First-principles data

According to HSE06 hybrid DFT, a (11-20)-oriented surface of AlIn3As2Sb2 (P3m1, No. 156) (d_slab = 4.4 Å) has an EA of 3.4 eV. At the r2SCAN meta-GGA level, SrAu10Zn2 (P-1) shows a D(E) averaged from about 0.4 eV below to about 0.4 eV above E_F of 0.271 states/eV per atom. At the r2SCAN meta-GGA level, the point defect Mo(Mg) in MgTa2O6 (magnesium tantalum oxide) (P4_2/mnm, No. 136) (site fraction 1/4) shows a total magnetic moment per cell of 2 μB. According to DFT (PBEsol), Ca5Ga2N4 (calcium gallium nitride) (Cmce, No. 64) has a formation energy from the elements of -0.9 eV per atom. At the HSE06+D3(BJ) level, the neutral point defect V(Zn) (site 1 of 2) in CdSnZn2O4 (cadmium tin zinc oxide) (Pm, No. 6) (relative to the pure elements, supercell of 32 atoms) (remark: doubtful: it includes the strain energy of another functional's geometry) shows an energy of formation of 4.1 eV. According to DFT (PBEsol), a (100)-cut slab of Pt4Ni4Ga intermetallic (≈8-Å-thick layer with the outermost Ni substituted by Fe, indices in the ordered crystal's lattice basis) has a ⟨d_NN⟩ of 2.488 Å, a thickness t measured between outermost atomic centres of 6.672 Å and a substituent–host nearest-neighbor distance in the film of 2.446 Å. According to r2SCAN meta-GGA, the point defect Ru(Hf) (6-fold site) in Hf3Ge2 (hafnium germanide) (P4/mbm, No. 127) (site fraction 1/18) has a D(E) averaged from about 0.4 eV below to about 0.4 eV above E_F of 0.567 states/eV per atom. According to DFT (PBEsol), the (110) surface of VGeO4 (I41md) (4.4 Å film) has a largest atomic spin magnetic moment of 0.589 μB. At the r2SCAN meta-GGA level, a (001)-oriented surface of Ti2Cr2C3 (titanium chromium carbide) (C2/m, No. 12) (d_slab = 4.8 Å) (remark: doubtful: the cells may be in different spin or electronic states, so their differences needn't come from the stated change) shows a surface energy σ of 2.4 J/m^2. At the optB86b-vdW level, the point defect Pb(Ga) (next to 2 As and 2 Sb) in Ga4AsSb3 (P-4m2, No. 115) (site fraction 1/16) (remark: doubtful: it includes the strain energy of another functional's geometry) shows a ΔE_sub of 1.1 eV. According to HSE06 hybrid DFT, the point defect Na(Zn) (site 2 of 8) in ZnS (zinc sulfide) (P3m1, No. 156) (site fraction 1/24) (remark: doubtful: the run may have ended in a false, metastable or unconverged electronic or spin state) has a calculated highest occupied to lowest unoccupied eigenvalue gap of 0.000 eV, a total magnetic moment per cell of 0.000 μB and a largest atomic spin magnetic moment of 0.000 μB. At the PET-OMAD-S (machine-learned potential) level, K2TlCl3 (potassium thallium chloride) (Immm, No. 71) (remark: without LO-TO splitting) shows a maximum zone-center phonon frequency (no LO-TO splitting) of 139 cm-1. According to HSE06 hybrid DFT, the point defect Pt(Rh) in CdRh2O4 (cadmium rhodium oxide) (I4_1/amd, No. 141) (site fraction 1/8) has a calculated largest spacing between adjacent energy levels near the Fermi level of 2.102 eV and a calculated highest occupied to lowest unoccupied eigenvalue gap of 0.000 eV. According to DFT (PBEsol), Mo substituting for Nb in Nb2VPd9 (P4/mmm) (1 in 4) has a D(E) averaged from about 0.4 eV below to about 0.4 eV above E_F of 0.904 states/eV per atom, a spin polarization around the Fermi energy of 52.46 %, a total magnetic moment per cell of 7.343 μB and a largest atomic spin magnetic moment of 2.052 μB. According to PET-OMat-S (machine-learned potential), Cu4C4N4Se3S (R3m, No. 160) has a θ_D^el of 276.7 K. At the PBEsol+DMFT level, Ti2Cu3Al intermetallic (Cmmm, No. 65) shows a maximum PM-phase persistent d-shell moment of 0.437 μB, a maximum equal-time d-shell moment of 1.713 μB and a QP mass enhancement of 1.366. According to r2SCAN meta-GGA, a (001)-oriented surface of Sr2P (strontium phosphide) (Fd-3m, No. 227) (d_slab = 12.5 Å) has a WF of 2.7 eV. According to SCAN, Pb4NaB3N6 (Im-3m, No. 229) has a D(E) averaged from about 0.4 eV below to about 0.4 eV above E_F of 0.097 states/eV per atom. At the r2SCAN meta-GGA level, Sn2Si5C6Ge (R3m, No. 160) shows a D(E) averaged from about 0.4 eV below to about 0.4 eV above E_F of 0.089 states/eV per atom. At the HSE06 hybrid DFT level, a neutral H interstitial in Ca5Mg (P-6m2) (24-atom cell, Mg-rich) (remark: doubtful: it includes the strain energy of another functional's geometry) shows an energy of formation of -0.8 eV. According to PBEsol+SOC, a (110)-oriented surface of MoCo2Al intermetallic (Fm-3m, No. 225) (d_slab = 4.1 Å) has a largest atomic spin magnetic moment of 0.296 μB and a largest absolute orbital contribution to an atom's magnetic moment of 0.023 μB. At the HISS level, InSnGaTe3 (indium tin gallium telluride) (Fmm2, No. 42) shows an atomic volume of 29 Å³ per atom. According to r2SCAN+SOC, the (10-11) surface of Mo3N2 (R-3c) (8.3 Å film) has a D(E) averaged from about 0.2 eV below to about 0.2 eV above E_F of 0.640 states/eV per atom. At the TM level, a (100)-oriented surface of Ca3Rh intermetallic (Pnma, No. 62) (d_slab = 7.6 Å) (remark: doubtful) shows a D(E) averaged from about 0.2 eV below to about 0.2 eV above E_F of 0.720 states/eV per atom.